Formula; Space group; Case; Functional; Remark; Result
HfTaTiO6; Imm2; -; DFT (PBE); -; magnetic moment per atom 0.1 Bohr magnetons per atom
Fe3Co; Pm-3m; -; DFT (PBE); -; "density ρ 7.988 g/cm3; nearest-neighbor distance averaged over all atoms 2.553 Å; cell length a 3.611 Å; mean bond length between the Co site and its 12 nearest neighbours 2.553 Å"
AgCu3O2; R-3m; under an applied pressure of 4 GPa; DFT (PBEsol); doubtful; low-frequency dielectric constant 12
InAl6Sb5As2; Imm2; -; DFT (PBEsol); -; calculated E_g^dir 0.690 eV
SiGe3; P3m1; under biaxial strain of -0.75% in the (0001) plane; GFN1-xTB (tight binding); -; volume 23 Å³ per atom
SbFeNi2O6; R3; under biaxial strain of +2% in the (0001) plane; DFT (PBE); -; strain perpendicular to the (0001) plane -2.019 %
SiNbO4; R-3m; -; DFT (PBE); -; volume 9 Å³ per atom
CsAuBr2Cl; Cm; at 0.5 GPa; DFT (PBEsol); -; "maximum distance from Cl to its first-shell neighbors 2.365 Å; ΔV/V -2.674 %"
Ag2CuSn; Pmn21; under biaxial strain of -1.6% in the (100) plane; DFT (PBEsol); -; volume 17 Å³ per atom
TiAlSb2; P-4m2; -; DFT (PBE); -; volume 31 Å³ per atom
SrCu2O2; I41/amd; under biaxial strain of +1% in the (110) plane; PET-OMat-S (machine-learned potential); -; volume 15 Å³ per atom
Ni2GeNb; Pmmn; -; MACE-MPA-0 (machine-learned potential); -; volume 14 Å³ per atom